First-principles data

formula; space group; method; result; experimental value
orthorhombic Cl₂CsPrTe; Pnma; r2SCAN+rVV10; "CB to CB+1 separation ΔE at the CBM k-point 0.07 eV; minimum energy spacing between the highest and second-highest valence bands near the band edge 0.00 eV; smallest principal effective mass of holes 0.38 m_0; hole effective mass in the heaviest direction 18.38 m_0; abs(Ev↑ − Ev↓) 0.00 eV; vertical energy spacing from the valence band edge to the next band below 0.05 eV"; -
trigonal AlHoO₆Te; P312; r2SCAN+rVV10; "CB to CB+1 separation ΔE at the CBM k-point 3.52 eV; minimum energy spacing between the highest and second-highest valence bands near the band edge 0.08 eV; smallest principal effective mass of holes 2.40 m_0; hole effective mass in the heaviest direction 6.57 m_0; abs(Ev↑ − Ev↓) 0.00 eV; vertical energy spacing from the valence band edge to the next band below 0.31 eV"; -
AlTaO4; I41md; r2SCAN+rVV10; "CB to CB+1 separation ΔE at the CBM k-point 0.78 eV; minimum energy spacing between the highest and second-highest valence bands near the band edge 0.66 eV; smallest principal effective mass of holes 1.64 m_0; hole effective mass in the heaviest direction 2.08 m_0; abs(Ev↑ − Ev↓) 0.00 eV; vertical energy spacing from the valence band edge to the next band below 0.68 eV"; -
rhombohedral GeO₃Ra; R-3m; r²SCAN; "CB to CB+1 separation ΔE at the CBM k-point 3.42 eV; minimum energy spacing between the highest and second-highest valence bands near the band edge 0.14 eV; smallest principal effective mass of holes 3.59 m_0; hole effective mass in the heaviest direction 3.76 m_0; abs(Ev↑ − Ev↓) 0.00 eV; vertical energy spacing from the valence band edge to the next band below 0.32 eV"; -
orthorhombic AlBiO₃; Pmc2₁; r²SCAN; "CB to CB+1 separation ΔE at the CBM k-point 2.29 eV; minimum energy spacing between the highest and second-highest valence bands near the band edge 0.20 eV; smallest principal effective mass of holes 0.45 m_0; hole effective mass in the heaviest direction 2.29 m_0; abs(Ev↑ − Ev↓) 0.00 eV; vertical energy spacing from the valence band edge to the next band below 0.43 eV"; -
tetragonal AlAsO₄; I4₁md; r2SCAN+rVV10; "CB to CB+1 separation ΔE at the CBM k-point 2.90 eV; minimum energy spacing between the highest and second-highest valence bands near the band edge 0.57 eV; smallest principal effective mass of holes 1.25 m_0; hole effective mass in the heaviest direction 1.93 m_0; abs(Ev↑ − Ev↓) 0.00 eV; vertical energy spacing from the valence band edge to the next band below 0.64 eV"; -
monoclinic AlBCuLiS₄; Pc; r²SCAN; "CB to CB+1 separation ΔE at the CBM k-point 0.96 eV; minimum energy spacing between the highest and second-highest valence bands near the band edge 0.00 eV; smallest principal effective mass of holes 1.72 m_0; hole effective mass in the heaviest direction 3.90 m_0; abs(Ev↑ − Ev↓) 0.00 eV; vertical energy spacing from the valence band edge to the next band below 0.01 eV"; -
orthorhombic F₂GaH₂N; P2₁2₁2₁; r²SCAN; "CB to CB+1 separation ΔE at the CBM k-point 2.41 eV; minimum energy spacing between the highest and second-highest valence bands near the band edge 0.12 eV; smallest principal effective mass of holes 1.11 m_0; hole effective mass in the heaviest direction 3.87 m_0; abs(Ev↑ − Ev↓) 0.00 eV; vertical energy spacing from the valence band edge to the next band below 0.34 eV"; -
LiI; Fm-3m; r2SCAN+rVV10; "CB to CB+1 separation ΔE at the CBM k-point 0.92 eV; minimum energy spacing between the highest and second-highest valence bands near the band edge 0.00 eV; smallest principal effective mass of holes 1.04 m_0; hole effective mass in the heaviest direction 1.04 m_0; abs(Ev↑ − Ev↓) 0.00 eV; vertical energy spacing from the valence band edge to the next band below 0.20 eV"; -
orthorhombic CsMgTbTe₃; Cmcm; r2SCAN+rVV10; "CB to CB+1 separation ΔE at the CBM k-point 0.42 eV; minimum energy spacing between the highest and second-highest valence bands near the band edge 0.03 eV; smallest principal effective mass of holes 0.24 m_0; hole effective mass in the heaviest direction 2.65 m_0; abs(Ev↑ − Ev↓) 0.00 eV; vertical energy spacing from the valence band edge to the next band below 0.10 eV"; -
monoclinic Be₂S₃Zn; Cc; r²SCAN; "CB to CB+1 separation ΔE at the CBM k-point 0.07 eV; minimum energy spacing between the highest and second-highest valence bands near the band edge 0.00 eV; smallest principal effective mass of holes 0.91 m_0; hole effective mass in the heaviest direction 1.28 m_0; abs(Ev↑ − Ev↓) 0.00 eV; vertical energy spacing from the valence band edge to the next band below 0.02 eV"; -
BiGaF8; C2/m; r2SCAN+rVV10; "CB to CB+1 separation ΔE at the CBM k-point 0.47 eV; minimum energy spacing between the highest and second-highest valence bands near the band edge 0.01 eV; smallest principal effective mass of holes 14.83 m_0; abs(Ev↑ − Ev↓) 0.00 eV; vertical energy spacing from the valence band edge to the next band below 0.17 eV"; -
rhombohedral LiO₃Sb; R3c; r2SCAN+rVV10; "CB to CB+1 separation ΔE at the CBM k-point 4.72 eV; minimum energy spacing between the highest and second-highest valence bands near the band edge 0.00 eV; smallest principal effective mass of holes 2.47 m_0; hole effective mass in the heaviest direction 2.96 m_0; abs(Ev↑ − Ev↓) 0.00 eV; vertical energy spacing from the valence band edge to the next band below 0.19 eV"; -
orthorhombic ordered Ge₀.₇₅Si₀.₂₅O₂; Cmmm; r²SCAN; "CB to CB+1 separation ΔE at the CBM k-point 3.05 eV; minimum energy spacing between the highest and second-highest valence bands near the band edge 0.75 eV; smallest principal effective mass of holes 1.21 m_0; hole effective mass in the heaviest direction 1.92 m_0; abs(Ev↑ − Ev↓) 0.00 eV; vertical energy spacing from the valence band edge to the next band below 0.82 eV"; -
ZnGe4(AsO4)6; R-3; r2SCAN+rVV10; "CB to CB+1 separation ΔE at the CBM k-point 2.03 eV; minimum energy spacing between the highest and second-highest valence bands near the band edge 0.00 eV; smallest principal effective mass of holes 14.00 m_0; hole effective mass in the heaviest direction 18.55 m_0; abs(Ev↑ − Ev↓) 0.00 eV; vertical energy spacing from the valence band edge to the next band below 0.00 eV"; -
NaAlS2; I-42d; r²SCAN; "CB to CB+1 separation ΔE at the CBM k-point 0.25 eV; minimum energy spacing between the highest and second-highest valence bands near the band edge 0.00 eV; smallest principal effective mass of holes 1.25 m_0; hole effective mass in the heaviest direction 2.09 m_0; abs(Ev↑ − Ev↓) 0.00 eV; vertical energy spacing from the valence band edge to the next band below 0.37 eV"; -
orthorhombic CSi; Pbca; r²SCAN; "CB to CB+1 separation ΔE at the CBM k-point 0.56 eV; minimum energy spacing between the highest and second-highest valence bands near the band edge 0.16 eV; smallest principal effective mass of holes 0.51 m_0; hole effective mass in the heaviest direction 1.44 m_0; abs(Ev↑ − Ev↓) 0.00 eV; vertical energy spacing from the valence band edge to the next band below 0.22 eV"; CSi (6H, P63mc): hole mass 1 m_e
triclinic Bi₂C₂KNa₂O₁₃RbSi₂; P-1; r2SCAN+rVV10; "CB to CB+1 separation ΔE at the CBM k-point 0.14 eV; minimum energy spacing between the highest and second-highest valence bands near the band edge 0.07 eV; smallest principal effective mass of holes 1.45 m_0; abs(Ev↑ − Ev↓) 0.00 eV; vertical energy spacing from the valence band edge to the next band below 0.07 eV"; -
Li2ZnGeS4; Pmn21; r²SCAN; "CB to CB+1 separation ΔE at the CBM k-point 0.43 eV; minimum energy spacing between the highest and second-highest valence bands near the band edge 0.04 eV; smallest principal effective mass of holes 0.45 m_0; hole effective mass in the heaviest direction 5.88 m_0; abs(Ev↑ − Ev↓) 0.00 eV; vertical energy spacing from the valence band edge to the next band below 0.12 eV"; -
monoclinic F₇GaPb; C2/m; r2SCAN+rVV10; "CB to CB+1 separation ΔE at the CBM k-point 2.04 eV; minimum energy spacing between the highest and second-highest valence bands near the band edge 0.06 eV; smallest principal effective mass of holes 3.35 m_0; hole effective mass in the heaviest direction 25.44 m_0; abs(Ev↑ − Ev↓) 0.00 eV; vertical energy spacing from the valence band edge to the next band below 0.22 eV"; -